Calculated properties

We ran harmonic transition-state theory on rev-vdW-DF2 on H₂* → 2 H* on PF₃-precovered Ir(111) (2.9 PF₃/nm²) (1.03 nm² cell) (remark: this method missed its lab check on clean surfaces' barriers; a stray imaginary mode, so a lower structure may lie near; the saddle is mainly another motion than the bond's breaking) and found that its base-10 logarithm of the forward reaction rate constant in s⁻¹ at 200 °C is 10.7, its base-10 logarithm of the forward reaction rate constant in s⁻¹ at 300 °C is 10.9, its base-10 logarithm of the forward reaction rate constant in s⁻¹ at 400 °C is 11.1, its log10 of the reverse rate constant in s⁻¹ at 300 °C, per site at unit coverages is 6.2 and its log10 of the reactive sticking coefficient at 300 °C, neglecting site blocking by the layer is -0.6.

When bond scission in Rh(CH₂CHCH₂)₃* to give Rh(CH₂CHCH₂)₂* and CH₂CHCH₂* on Rh(211) with a pre-existing CO adlayer of density 7.3 nm⁻² (1.78 nm² cell) is calculated with harmonic transition-state theory on optB88-vdW//rev-vdW-DF2 (remark: the same calculation in rev-vdW-DF2 missed its lab check on clean surfaces' barriers; an adsorbed state may be short-lived; may be too fast, as any rise to the separated fragments isn't counted), the base-10 logarithm of the forward reaction rate constant in s⁻¹ at 200 °C is 12.3, the base-10 logarithm of the forward reaction rate constant in s⁻¹ at 300 °C is 12.4 and the base-10 logarithm of the forward reaction rate constant in s⁻¹ at 400 °C is 12.4.

When the reaction Mo(CH₂CHCH₂)₄* + O* → Mo(CH₂CHCH₂)₃* + CH₂CH(CH₂)O* on Mo(110) precovered with 9.1 O per nm² (1.75 nm² cell) is calculated with harmonic transition-state theory on rev-vdW-DF2 (remark: this method missed its lab check on clean surfaces' barriers; the barrier may be far too high, as the path may not begin at the reactant's lowest pose; the path's real top is probably higher; only an estimate, as no saddle converged; may be too fast, as any rise to the separated fragments isn't counted), the 200 °C forward rate constant per site at unit coverages, log10(k/s⁻¹) is -13.8, the 300 °C forward rate constant per site at unit coverages, log10(k/s⁻¹) is -9.0 and the 400 °C forward rate constant per site at unit coverages, log10(k/s⁻¹) is -5.6.

We ran harmonic transition-state theory on r²SCAN+rVV10//rev-vdW-DF2 on SiH₂Cl₂* → SiH₂Cl* + Cl* on Co/Si-terminated CoSi(100) with 1.3 iPr-amd per nm² (1.56 nm² cell, iPr-amd: N,N'-diisopropylacetamidinate) (remark: the same calculation in rev-vdW-DF2 missed its lab check on clean surfaces' barriers; it may split as it lands; the barrier may be too high, as the path starts above the reactants' lowest state; the slab's lower magnetic state isn't used) and found that its base-10 logarithm of the forward reaction rate constant in s⁻¹ at 200 °C is 6.9, its base-10 logarithm of the forward reaction rate constant in s⁻¹ at 300 °C is 8.0 and its base-10 logarithm of the forward reaction rate constant in s⁻¹ at 400 °C is 8.7.

We ran harmonic transition-state theory on RPBE//rev-vdW-DF2 on the reaction Mo(HN(CH3)2)(N(CH3)2)3N* → Mo(N(CH3)2)3N* + HN(CH3)2* on Mo/N-terminated β-Mo2N(001) (remark: only an estimate, as no saddle converged) and found that its base-10 logarithm of the forward reaction rate constant in s⁻¹ at 200 °C is 9.5, its base-10 logarithm of the forward reaction rate constant in s⁻¹ at 300 °C is 10.4, its base-10 logarithm of the forward reaction rate constant in s⁻¹ at 400 °C is 11.1 and its log10 of the reverse rate constant in s⁻¹ at 300 °C, per site at unit coverages is -12.4.

When Al(acac)(CH₃)₂* → Al(acac)(CH₃)* + CH₃* on Ru(101̄1) (acac: acetylacetonate) is calculated with harmonic transition-state theory on rev-vdW-DF2 (remark: this method missed its lab check on barriers), the base-10 logarithm of the forward reaction rate constant in s⁻¹ at 200 °C is 11.8, the base-10 logarithm of the forward reaction rate constant in s⁻¹ at 300 °C is 12.0, the base-10 logarithm of the forward reaction rate constant in s⁻¹ at 400 °C is 12.1, the log10 of the reverse rate constant in s⁻¹ at 300 °C, per site at unit coverages is 6.0 and the common logarithm of the reaction probability per molecule striking the surface from the gas at 300 °C is 0.0.

When H loss from SiH₃CH₃* to give SiH₂CH₃* and H* on the Si-terminated (112) facet of tetragonal-phase MoSi₂ already carrying 12.1 O adatoms per nm² (1.24 nm² cell) is calculated with harmonic transition-state theory on rev-vdW-DF2 (remark: this method missed its lab check on clean surfaces' barriers; the surface itself rearranges; the layer has a lower arrangement that the search missed; may include a further rebuilding of the surface), the base-10 logarithm of the forward reaction rate constant in s⁻¹ at 200 °C is -1.7, the base-10 logarithm of the forward reaction rate constant in s⁻¹ at 300 °C is 0.8, the base-10 logarithm of the forward reaction rate constant in s⁻¹ at 400 °C is 2.6 and the log10 of the reverse rate constant in s⁻¹ at 300 °C, per site at unit coverages is 1.3.

When the cleavage of CH₃C(CH₂)N* into CH₂C(CH₂)N* and H* on Al/Cu-terminated η2-CuAl(001) (setting with b shortest and a longest) is calculated with harmonic transition-state theory on optB88-vdW//rev-vdW-DF2 (remark: the same calculation in rev-vdW-DF2 missed its lab check on barriers; the barrier may be too low, as DFT didn't follow the whole path), the base-10 logarithm of the forward reaction rate constant in s⁻¹ at 200 °C is 2.1, the base-10 logarithm of the forward reaction rate constant in s⁻¹ at 300 °C is 3.9, the base-10 logarithm of the forward reaction rate constant in s⁻¹ at 400 °C is 5.2 and the log10 of the reverse rate constant in s⁻¹ at 300 °C, per site at unit coverages is 4.9.

When the surface step AlH(CH₃)₂(ads) → AlH(CH₃)(ads) + CH₃(ads) on Al/Co-terminated CoAl(110) with a preadsorbed CO coverage of 6.6 nm⁻² (0.91 nm² cell) is calculated with harmonic transition-state theory on RPBE//rev-vdW-DF2 (remark: the layer rearranges into a higher form than its reference, and a lower one may exist), the base-10 logarithm of the forward reaction rate constant in s⁻¹ at 200 °C is 3.7, the base-10 logarithm of the forward reaction rate constant in s⁻¹ at 300 °C is 5.1, the base-10 logarithm of the forward reaction rate constant in s⁻¹ at 400 °C is 6.1, the log10 of the reverse rate constant in s⁻¹ at 300 °C, per site at unit coverages is 3.6 and the log10 of the reactive sticking coefficient at 300 °C, neglecting site blocking by the layer is -7.3.

We ran harmonic transition-state theory on RPBE//rev-vdW-DF2 on the reaction Cu(hfac)(vtms)* → Cu(hfac)* + vtms* on Al-terminated θ-CuAl2(001) precovered with 1.6 CH3CH(CH2)CH3 per nm² (1.83 nm² cell, hfac: hexafluoroacetylacetonate, vtms: vinyltrimethylsilane, SiC5H12) (remark: the layer has a lower arrangement that the search missed; the barrier may be too high, as the path starts above the reactants' lowest state; the saddle has no imaginary mode on a rigid slab; the layer rearranges into a lower form than its reference; may be too fast, as any rise to the separated fragments isn't counted) and found that its base-10 logarithm of the forward reaction rate constant in s⁻¹ at 200 °C is 3.4, its base-10 logarithm of the forward reaction rate constant in s⁻¹ at 300 °C is 5.1, its base-10 logarithm of the forward reaction rate constant in s⁻¹ at 400 °C is 6.4 and its log10 of the reactive sticking coefficient at 300 °C, neglecting site blocking by the layer is -5.8.

When *SiF₃N(CH₃)₂ → *N(CH₃)₂ + *SiF₃ on the Si-terminated (110) facet of Mo₅Si₃ is calculated with harmonic transition-state theory on optB88-vdW//rev-vdW-DF2 (remark: the same calculation in rev-vdW-DF2 missed its lab check on barriers; DFT didn't follow the whole path), the base-10 logarithm of the forward reaction rate constant in s⁻¹ at 200 °C is 6.6, the base-10 logarithm of the forward reaction rate constant in s⁻¹ at 300 °C is 7.4, the base-10 logarithm of the forward reaction rate constant in s⁻¹ at 400 °C is 7.9, the log10 of the reverse rate constant in s⁻¹ at 300 °C, per site at unit coverages is -0.2 and the common logarithm of the reaction probability per molecule striking the surface from the gas at 300 °C is -4.3.

When *AlH₂(CH₂CHCH₂) → *AlH₂ + *CH₂CHCH₂ on the Al-terminated (101̄1) facet of Ni₂Al₃ is calculated with harmonic transition-state theory on RPBE//rev-vdW-DF2 (remark: the barrier may be too low, as DFT didn't follow the whole path), the base-10 logarithm of the forward reaction rate constant in s⁻¹ at 200 °C is 9.4, the base-10 logarithm of the forward reaction rate constant in s⁻¹ at 300 °C is 10.1, the base-10 logarithm of the forward reaction rate constant in s⁻¹ at 400 °C is 10.6, the log10 of the reverse rate constant in s⁻¹ at 300 °C, per site at unit coverages is 6.0 and the common logarithm of the reaction probability per molecule striking the surface from the gas at 300 °C is 0.0.

We ran harmonic transition-state theory on RPBE//rev-vdW-DF2 on SiClI₂* decomposition to SiClI* + I* on the Si termination of C49-TiSi₂(021) in the a < c < b cell setting (remark: the surface itself rearranges; an adsorbate has partly split; further bonds break past the saddle) and found that its base-10 logarithm of the forward reaction rate constant in s⁻¹ at 200 °C is 11.4, its base-10 logarithm of the forward reaction rate constant in s⁻¹ at 300 °C is 11.5 and its base-10 logarithm of the forward reaction rate constant in s⁻¹ at 400 °C is 11.7.

We ran harmonic transition-state theory on optB88-vdW//rev-vdW-DF2 on the reaction Co(tmeda)Cl2* → Co(tmeda)Cl* + Cl* on Si-terminated CoSi2(111) precovered with 5.4 CH3 per nm² (1.49 nm² cell, tmeda: tetramethylethylenediamine) (remark: the same calculation in rev-vdW-DF2 missed its lab check on clean surfaces' barriers; the surface itself rearranges; the barrier may be too low, as DFT didn't follow the whole path; may be too fast, as any rise to the separated fragments isn't counted) and found that its base-10 logarithm of the forward reaction rate constant in s⁻¹ at 200 °C is 11.8, its base-10 logarithm of the forward reaction rate constant in s⁻¹ at 300 °C is 11.9 and its base-10 logarithm of the forward reaction rate constant in s⁻¹ at 400 °C is 12.0.

When the decomposition of adsorbed SiBrI₂ to adsorbed SiBrI and adsorbed I on silicon-terminated HfSi(210) (indexed with b < c < a) is calculated with harmonic transition-state theory on RPBE//rev-vdW-DF2, the base-10 logarithm of the forward reaction rate constant in s⁻¹ at 200 °C is 11.9, the base-10 logarithm of the forward reaction rate constant in s⁻¹ at 300 °C is 12.0, the base-10 logarithm of the forward reaction rate constant in s⁻¹ at 400 °C is 12.1 and the log10 of the reverse rate constant in s⁻¹ at 300 °C, per site at unit coverages is 9.2.

When the surface reaction CH₃Br* → CH₃* + Br* on aluminum-terminated D023-ZrAl₃(110) is calculated with harmonic transition-state theory on r²SCAN+rVV10//rev-vdW-DF2 (remark: the same calculation in rev-vdW-DF2 missed its lab check on barriers), the base-10 logarithm of the forward reaction rate constant in s⁻¹ at 200 °C is 12.4, the base-10 logarithm of the forward reaction rate constant in s⁻¹ at 300 °C is 12.6, the base-10 logarithm of the forward reaction rate constant in s⁻¹ at 400 °C is 12.7, the log10 of the reverse rate constant in s⁻¹ at 300 °C, per site at unit coverages is -6.1 and the common logarithm of the reaction probability per molecule striking the surface from the gas at 300 °C is 0.0.